HSE06 predicts that V$_{\mathrm{N}}^{0}$ (3-fold site) in tetragonal AlB$_{4}$N$_{5}$ [I-4, no. 82] (periodic cell with 30 atoms) has a mean outward relaxation of the nearest neighbours around the defect of 0.121 Å and a maximum change in position of a host atom of 0.406 Å. r²SCAN gives V$_{\mathrm{Mg}}^{0}$ (next to 2 Ca, 9 Mg and 1 Pd) in triclinic CaMg$_{11}$Pd [P-1, no. 2] (periodic cell with 26 atoms) a mean outward relaxation of the nearest neighbours around the defect of -0.033 Å and a maximum change in position of a host atom of 0.405 Å. r²SCAN gives V$_{\mathrm{La}}^{0}$ in monoclinic La$_{2}$Cu$_{2}$Ga [C2/m, no. 12] (periodic cell with 35 atoms) a mean outward relaxation of the nearest neighbours around the defect of -0.081 Å and a maximum change in position of a host atom of 0.453 Å. r²SCAN predicts that V$_{\mathrm{As}}^{0}$ (site 5 of 5) in trigonal In$_{5}$AlAs$_{5}$Sb [P3m1, no. 156] (periodic cell with 36 atoms) has a mean outward relaxation of the nearest neighbours around the defect of -0.332 Å and a maximum change in position of a host atom of 0.394 Å. r²SCAN gives Ni$_{\mathrm{Mn}}^{0}$ in tetragonal MnNi$_{2}$Zn [P4/mmm, no. 123] (periodic cell with 32 atoms) a mean outward relaxation of the nearest neighbours around the defect of -0.025 Å and a maximum change in position of a host atom of 0.029 Å. r²SCAN predicts that Al$_{\mathrm{In}}^{0}$ in orthorhombic In$_{2}$Al$_{2}$P$_{3}$As [Fmm2, no. 42] (periodic cell with 32 atoms) has a mean outward relaxation of the nearest neighbours around the defect of -0.138 Å and a maximum change in position of a host atom of 0.146 Å. r²SCAN predicts that Ti$_{\mathrm{Co}}^{0}$ (next to 6 Co, 2 Ru, 2 Ti and 2 W) in tetragonal TiWRu$_{3}$Co$_{3}$ [P4mm, no. 99] (periodic cell with 32 atoms) has a mean outward relaxation of the nearest neighbours around the defect of 0.063 Å and a maximum change in position of a host atom of 0.175 Å. r²SCAN gives V$_{\mathrm{Sb}}^{0}$ (site 2 of 4) in orthorhombic Ga$_{4}$AlPSb$_{4}$ [Imm2, no. 44] (periodic cell with 30 atoms) a mean outward relaxation of the nearest neighbours around the defect of -0.155 Å and a maximum change in position of a host atom of 0.704 Å. r²SCAN gives V$_{\mathrm{Mo}}^{0}$ in tetragonal Ta$_{6}$WMo [I4/mmm, no. 139] (periodic cell with 32 atoms) a mean outward relaxation of the nearest neighbours around the defect of -0.015 Å and a maximum change in position of a host atom of 0.033 Å. r²SCAN gives Pd$_{\mathrm{Ag}}^{0}$ in monoclinic Pt$_{5}$PdAg$_{2}$ [C2/m, no. 12] (periodic cell with 32 atoms) a mean outward relaxation of the nearest neighbours around the defect of -0.015 Å and a maximum change in position of a host atom of 0.032 Å. r²SCAN gives Ir$_{\mathrm{Ga}}^{0}$ (11-fold site) in rhombohedral Ir$_{2}$CoGa$_{4}$ [R-3m, no. 166] (periodic cell with 28 atoms) a mean outward relaxation of the nearest neighbours around the defect of 0.002 Å and a maximum change in position of a host atom of 0.073 Å. r²SCAN predicts that Cu$_{\mathrm{Nb}}^{0}$ in tetragonal NbPd$_{6}$Cu [P4/mmm, no. 123] (periodic cell with 32 atoms) has a mean outward relaxation of the nearest neighbours around the defect of 0.002 Å and a maximum change in position of a host atom of 0.013 Å.